When YbAsO4 (No. 141) ([001] axis strained uniaxially by +3%) is calculated with r²SCAN (remark: 4f levels left out), the strain energy is 9.213 meV atom⁻¹ and the uniaxial normal stress (compression negative) is 7.706 GPa.

When FrAgSnCl2F4 (C2) (-0.8% biaxial strain in the (001) plane) is calculated with PBEsol, the strain energy is 0.287 meV atom⁻¹ and the mean in-plane stress σ_∥ (positive = tensile) is -0.251 GPa.

When In3GaAs2Sb2 (Fmm2) (-1.5% biaxial strain in the (001) plane) is calculated with LDA, the strain energy is 3.274 meV atom⁻¹ and the mean in-plane stress σ_∥ (positive = tensile) is -1.227 GPa.

When B2 CoGa (Pm-3m) (+1.2% uniaxial strain along [001]) is calculated with PET-OMAD-S (machine-learned potential), the strain energy is 0.295 meV atom⁻¹ and the uniaxial normal stress (compression negative) is 0.547 GPa.

We ran HSE06 on LuSeO3F (No. 2) (-1.5% isotropic strain within the (001) plane) (remark: doubtful) and found that its strain energy is 5.100 meV atom⁻¹ and its mean in-plane stress σ_∥ (positive = tensile) is -2.515 GPa.

When CdHg3Mg4S2Se6 (Cm) (+1% uniaxial strain along [010]) is calculated with PBEsol, the strain energy is 0.324 meV atom⁻¹ and the uniaxial normal stress (compression negative) is 0.412 GPa.

We ran rev-vdW-DF2 on W3S2Se2Te2 (No. 156) ((0001) biaxial strain, ε_∥ = -3%, ε_⊥ = 0) and found that its strain energy is 29.45 meV atom⁻¹ and its mean in-plane stress σ_∥ (positive = tensile) is -7.599 GPa.

When Ge2SiN4 (I-42d) (+2% uniaxial strain along [001], other dimensions held) is calculated with PET-OMAD-S (machine-learned potential), the strain energy is 3.883 meV atom⁻¹ and the uniaxial normal stress (compression negative) is 5.773 GPa.

When Al4Ga4Sb5As3 (No. 156) (-1.5% isotropic strain within the (11-20) plane) is calculated with r²SCAN, the strain energy is 4.913 meV atom⁻¹ and the mean in-plane stress σ_∥ (positive = tensile) is -1.977 GPa.

We ran EAM (force field) on L12 Co3Al ((001) biaxial strain, ε_∥ = +3%, ε_⊥ = 0) and found that its strain energy is 19.27 meV atom⁻¹ and its mean in-plane stress σ_∥ (positive = tensile) is 8.921 GPa.

When Ag3AlGa2S6 (P31c) (+1.6% uniaxial strain along [11-20]) is calculated with PET-OMat-S (machine-learned potential), the strain energy is -1.100 meV atom⁻¹ and the uniaxial normal stress (compression negative) is -0.900 GPa.

We ran MEAM (force field) on NiCo4Fe4Mn (No. 99) ([110] axis strained uniaxially by +3%) and found that its strain energy is 2.656 meV atom⁻¹ and its uniaxial normal stress (compression negative) is 2.472 GPa.

We ran PET-OMat-S (machine-learned potential) on Co8Ti (No. 139) ([001] axis strained uniaxially by -1.6%) and found that its strain energy is 1.135 meV atom⁻¹ and its uniaxial normal stress (compression negative) is -2.038 GPa.

We ran rVV10 on LiH4PCO3 (P21/c) (+2.4% uniaxial strain along [010]) and found that its strain energy is 0.678 meV atom⁻¹ and its uniaxial normal stress (compression negative) is 0.887 GPa.

When Al2CoPd6 (No. 69) (-1% isotropic strain within the (001) plane) is calculated with PET-OMat-S (machine-learned potential), the strain energy is 1.910 meV atom⁻¹ and the mean in-plane stress σ_∥ (positive = tensile) is -2.194 GPa.

When AlCo2Si2 (No. 164) (-1% isotropic strain within the (0001) plane) is calculated with MACE-MPA-0 (machine-learned potential), the strain energy is 2.658 meV atom⁻¹ and the mean in-plane stress σ_∥ (positive = tensile) is -3.465 GPa.